| Formula | Space group | System | Theory | Theoretical band gap [eV] |
|---|---|---|---|---|
| Mn2Fe3Zn4 | P-3m1 | at 12 GPa | HSE06 hybrid DFT | 0.00 |